crystal  space group  system  method  remark  result
wolframite-type ScTaO4  P2/c  -  HSE06  -  calculated least direct gap 5.83 eV
AgCuIn2Se4  I-4  -  r2SCAN+rVV10  -  net moment 0.00 μB/atom
Mg₂GaSbO₆  #146  -  r2SCAN  -  electronic permittivity 3.67; lowest optical vibration at Γ 200 cm⁻¹; highest vibration at Γ, with the longitudinal shift 753 cm⁻¹; mean frequency of the polar vibrations 312 cm⁻¹
zirconium zinc nitride (Zr₂ZnN)  #194  -  PBEsol  -  energy of formation -1.06 eV/atom
silver copper indium telluride (Ag₃CuIn₄Te₈)  #81  -  r2SCAN+rVV10  -  density 5.96 g/cm³; energy above competing phases 5 meV/atom; cohesive energy 3.09 eV/atom
cesium zirconium oxide (Cs₂ZrO₃)  #63  -  PBE0  without LO-TO splitting  top optical phonon 714 cm-1
intermetallic NaAg₂In₅  #71  -  r2SCAN  -  net moment 0.00 μB/atom
intermetallic SrMgAl  #74  -  phonons alone in r2SCAN, at 300 K  -  mean free path of electrons at 300 K in r2SCAN, with any correction for spin-orbit coupling 6.5 nm; phonon-limited resistivity at 300 K 23.96 μΩ cm
magnesium manganese telluride (MgMnTe₂)  #115  -  r2SCAN+rVV10  -  density 4.32 g/cm³; energy above competing phases 19 meV/atom; cohesive energy 3.35 eV/atom
gallium sulfide (GaS)  #166  -  HSE06 with spin-orbit coupling where it matters, averaged at 300 K, over all directions  -  mean hole mass in HSE06 0.53 mₑ
GeSb₃Se₆  #146  -  rev-vdW-DF2  -  volume 29.2 Å³/atom
KMg2FeAlSi3O12  P1  -  HSE06  -  calculated least direct gap 3.21 eV
In4SbS8  F-43m  -  r2SCAN  -  volume 24.5 Å³/atom
Tb2SeS  R3m  -  r2SCAN  -  shear modulus 54 GPa; Young's modulus 136 GPa
zinc beryllium sulfide (ZnBe₂S₃)  #43  (132)-oriented surface  r2SCAN  -  surface energy 0.62 J/m2
Ba₂MgSi₂O₇  #113  (201)-oriented surface  r2SCAN  -  surface energy 1.05 J/m2
rubidium barium oxide (Rb₂BaO₂)  #164  -  r2SCAN+rVV10  -  bulk modulus 23 GPa
half-Heusler ScRhTe  -  -  r2SCAN+rVV10  -  lattice thermal conductivity in its best direction at 300 K by the Boltzmann equation in r2SCAN 14.41 W/(m K)
CaSiO₃-walstromite  -  -  r2SCAN  without LO-TO splitting  top optical phonon 1055 cm-1
CaNb₂O(P₄O₁₃)(P₂O₇)  #12  -  r2SCAN  -  net moment 0.00 μB/atom
yttrium niobium oxide (YNb₂O₆)  #12  (101̄)-oriented surface  r2SCAN+rVV10  -  surface energy 0.93 J/m2
ZnSiF₆  #148  -  r2SCAN  -  bulk modulus 39 GPa
titanium selenide (Ti₃Se₄)  #12  -  r2SCAN  the magnetic order is undecided  net moment 0.00 μB/atom
Na₂C₂O₄  #14  -  r2SCAN+rVV10  with a line 88% as strong at 128 cm⁻¹  strongest Raman line between 120 and 400 cm⁻¹ 147 cm⁻¹
VFeCoGa  F-43m  -  r2SCAN  -  largest atomic moment 1.79 μB; magnetisation 0.00 T; size of the spin polarisation at Fermi level 0.00 %
intermetallic LaCu₉Ga₂  #141  -  r2SCAN  -  energy of formation -0.17 eV/atom
silver magnesium gallium selenide (AgMg₂GaSe₄)  #121  -  strained cells' levels (r2SCAN, without spin-orbit coupling)  -  electrons' deformation potential 4.0 eV
intermetallic Pb₃Sn  #115  (100)-oriented surface  r2SCAN  -  surface energy 0.41 J/m2
Ni3PtSi4  P21/m  (210) surface, no spin  r2SCAN  -  surface energy 1.74 J/m2
intermetallic MoRu₈  #139  -  r2SCAN  -  energy of formation 0.11 eV/atom
ordered ZnSe₀.₅S₀.₅  #156  -  r2SCAN+rVV10  -  bulk modulus 73 GPa
β-Mg₂Si  -  -  Meep, on r2SCAN with the gap of HSE06  -  wire-grid extinction ratio at 193 nm 6.5 dB; wire-grid transmittance at 193 nm 27 %